Computed values

formula & symmetry & case & method & remark & result \\
\hline
PtAuAgZn & P4mm & - & r²SCAN & - & lattice constant a 2.891 Å; lattice constant c 7.563 Å \\
monoclinic WMo3S3Se5 & No. 8 & S_Mo^× (next to 2 S and 4 Se), 24-atom supercell, elemental reference states & rVV10 & - & formation energy 4.9 eV \\
tetragonal Ta5Nb3C8 & No. 123 & - & HSE06 & - & density of states within about 0.4 eV of the Fermi level 0.279 states/eV per atom \\
WGeAs & C2/m & neutral N interstitial, 36-atom cell, from the pure elements & PBEsol & - & formation energy 1.3 eV \\
triclinic MgCu2Zn10 & No. 2 & Va_Zn^× (14-fold site), 26 atoms/cell & r²SCAN & - & mean outward shift of the defect site's first shell of neighbours -0.028 Å; largest shift of a host atom 0.260 Å \\
triclinic Pd13Sn2 & No. 2 & Va_Sn^×, 30 atoms/cell & HSE03 & - & density of states within about 0.4 eV of the Fermi level 0.914 states/eV per atom \\
tetragonal Ti4O5 & No. 87 & Nb_Ti, site fraction 1/16 & PBEsol & - & substitution energy 1.9 eV \\
Ta2V2GaGe & C2/m & - & PBEsol+SOC & - & density of states within about 0.4 eV of the Fermi level 0.738 states/eV per atom \\
monoclinic InAlP2 & No. 6 & Se_P (site 1 of 6), site fraction 1/12 & WC & doubtful: it includes the strain energy of another functional's geometry & substitution energy 0.3 eV \\
ScIn3GaN5 & R3m & Al substituting for In (site 1 of 3), 1 in 9 & PBEsol & - & substitution energy -2.9 eV \\
hexagonal MgZnGa (11-20) & No. 187 & 6.5 Å thin film & r²SCAN & - & work function 4.2 eV \\
TiNbVIr & F-43m & (110) surface, 8.7 Å film & HSE12s & doubtful: it includes the strain energy of another functional's geometry & surface energy 2.6 J/m2 \\
monoclinic K2Se5 & No. 12 & - & LDA & doubtful: it includes the strain energy of another functional's geometry & formation energy -0.6 eV/atom \\
triclinic Sr6Al3GaAs8 & No. 1 & - & HSE06 & - & density 4.360 g/cm³; mean distance to the nearest neighbour 2.680 Å; lattice constant a 6.834 Å; lattice constant b 8.568 Å; lattice constant c 8.573 Å; mean distance from Ga to its 4 nearest neighbours 2.513 Å \\
orthorhombic TiSnSi2O8 & No. 47 & - & PBEsol & - & mean electronic relative permittivity 4.806; long-wavelength refractive index (mean over directions) 2.192 \\
rocksalt AmP (110) & - & 11.9 Å thin film & HISS & - & magnetic moment 3.0 μB/atom \\